Simulation summary

With Eliashberg theory (on r2SCAN's linear response, with PBEsol's spin-orbit correction), we obtain for Sc3Te4 in R3m a r2SCAN electronic specific heat coefficient γ, including any spin-orbit correction of 7.69 mJ/(mol K²), an anisotropic Eliashberg Tc with the r2SCAN functional (incl. SOC correction, if any) of 0.0 K, an EPC constant λ (r2SCAN, SOC-corrected where applicable) of 0.33, a r2SCAN superconducting transition temperature from isotropic Eliashberg theory including any spin-orbit correction of 0.0 K, a λ⟨ω²⟩ of 91.6 meV² and an α²F-weighted log-average phonon energy from r2SCAN, including any correction for SOC of 13.8 meV.
Calculations on Ca7Tl2AlO2 in Amm2 with vdW-DF-cx yield a D_calc of 4.58 g cm⁻³, an energy above the convex hull of competing phases of 15 meV per atom and a total DOS at the Fermi energy of 0.34 per eV per atom.
With TASK, we obtain for MgSe4Tm2 in Fd-3m (remark: 4f levels left out) a calculated band gap of 2.9 eV.
With hybrid DFT (HSE06), we obtain for Ag2S2Se2SiZn in C2 a calculated band gap of 1.9 eV.